Simulation summary

Ni₃Al (trinickel aluminide) (Pm3̄m, cubic), Ni lattice sites left vacant at random, orientational average without atomic motion, starting from ferromagnetic order, defects on 4% of nickel positions or 2.9 out of 100 sites in the crystal | LDA + Kubo-Greenwood on PBEsol geometries (remark: the extrapolation to zero broadening is over 20% unsure; may be somewhat high, as the method gives the perfect crystal a resistivity too; spin-orbit coupling, which is left out, would probably raise it; any ferromagnetism of this host is weak, and may not be real) | residual resistivity of one spin channel alone (spin parallel to the starting moments) 45 μΩ cm | residual resistivity of one spin channel alone (spin antiparallel to the starting moments) 50 μΩ cm
CoAl (Pm-3m), randomly placed Co atoms on Al sites, 2.8 per 100 lattice sites, or 6% of the Al sites, begun with parallel moments, atoms at rest, averaged over directions | LDA + Kubo-Greenwood on PBEsol geometries (remark: the extrapolation to zero broadening is over 20% unsure) | residual resistivity of one spin channel alone (spin parallel to the starting moments) 100 μΩ cm | residual resistivity of one spin channel alone (spin antiparallel to the starting moments) 300 μΩ cm
VSi₂ (vanadium disilicide) (P6₂22, hexagonal), Si lattice sites left vacant at random, orientational average without atomic motion, starting from ferromagnetic order, defects on 9% of silicon positions or 5.8 out of 100 sites in the crystal | PBEsol + Kubo-Greenwood (remark: the host has few or slow carriers, so it may be off severalfold) | residual resistivity of one spin channel alone (spin parallel to the starting moments) 330 μΩ cm | residual resistivity of one spin channel alone (spin antiparallel to the starting moments) 330 μΩ cm